We ran DFT-r2SCAN on Co1 Fe2 Ni1 in Fm-3m, #225 and found that its net magnetic moment μ is 2.20 μB/atom.

When Hf3 O4 S2 in P-3m1, #164 is calculated with r²SCAN+rVV10, the net magnetic moment μ is 0.00 μB/atom.

We ran DFT-PBE on CsAl2I7 in I41 and found that its net magnetic moment μ is 0.00 μB/atom.

We ran DFT-PBE on Mo2 N5 Nb2 Y1 in R-3m, #166 and found that its net magnetic moment μ is 0.00 μB/atom.

When As2 Cu2 Zr1 in P-3m1, #164 is calculated with DFT-r2SCAN, the net magnetic moment μ is 0.00 μB/atom.

When CsBaTa2S6 in C2 is calculated with DFT-r2SCAN, the net magnetic moment μ is 0.00 μB/atom.

We ran r²SCAN+D4 on As2 F8 in P1, #1 and found that its net magnetic moment μ is 0.00 μB/atom.

When Hf2NiP2 in P63/mmc is calculated with DFT-r2SCAN, the net magnetic moment μ is 0.00 μB/atom.

When As1 Ge3 K1 S5 in P1, #1 is calculated with r²SCAN+rVV10, the net magnetic moment μ is 0.00 μB/atom.

We ran DFT-r2SCAN on ordered Rb0.75K1.25O in P-43m, #215 and found that its net magnetic moment μ is 0.00 μB/atom.

We ran DFT-PBE on F5 Ga1 Tl2 in P21/m, #11 and found that its net magnetic moment μ is 0.00 μB/atom.

We ran DFT-HSE06 on Ba2 Bi1 La1 O6 in R-3, #148 and found that its net magnetic moment μ is 0.00 μB/atom.

When Al4 Eu1 Ni1 in Cmcm, #63 is calculated with DFT-r2SCAN, the net magnetic moment μ is 0.00 μB/atom.

We ran DFT-r2SCAN on GdIr2 in P63/mmc and found that its net magnetic moment μ is 2.35 μB/atom. As measured, GdIr2 (MgCu2 type, Fd-3m) has a saturation moment per atom of 2.3 μB (0 K).

We ran DFT-r2SCAN on Co1 Ga2 Se4 in I-4, #82 and found that its net magnetic moment μ is 0.00 μB/atom.

We ran DFT-r2SCAN on Na2RhH5 in Fmm2 and found that its net magnetic moment μ is 0.00 μB/atom.

When Co2 Mn3 O8 in C2/m, #12 is calculated with r²SCAN+U, the net magnetic moment μ is 0.23 μB/atom.

When Co2 Fe3 Zr1 in Imm2, #44 is calculated with DFT-r2SCAN, the net magnetic moment μ is 1.76 μB/atom.

When Cr1 Sb1 Te3 in Pnma, #62 is calculated with r²SCAN+rVV10, the net magnetic moment μ is 0.00 μB/atom.

When C6 Cs2 Fe1 N6 Na1 in P21/c, #14 is calculated with DFT-r2SCAN (remark: the magnetic order is undecided), the net magnetic moment μ is 0.06 μB/atom.

We ran HSEsol on Au1 Be1 Cs1 S2 in Cmme, #67 and found that its net magnetic moment μ is 0.00 μB/atom.

When RbAu in P42/nmc is calculated with DFT-r2SCAN, the net magnetic moment μ is 0.00 μB/atom.

We ran HSEsol on Cd4 Ge1 Se6 in Cc, #9 and found that its net magnetic moment μ is 0.00 μB/atom.

We ran r²SCAN+rVV10 on Br2 Ce3 O3 in P4/nmm, #129 and found that its net magnetic moment μ is 0.50 μB/atom.